DFT results

Compound	System	Theory	Remark	Absorption energy (Cl taken from gaseous HCl minus ½ H2, negative if exothermic) [eV]
δ-Ni₂Si(100), Ni termination, with Cl in a subsurface interstitial site	axis order b < a < c, 1.9 nm⁻² of Cl, most stable site (depth 2.15–4.3 Å)	BEEF-vdW on rescaled rev-vdW-DF2 geometries	the same calculation in rev-vdW-DF2 missed its lab check on pure metals; the clean slab may be magnetic; a whole plane shifted sideways, so it may depend on the slab's size; metastable, as a structure with a displaced host atom lies over 1 eV lower	6.41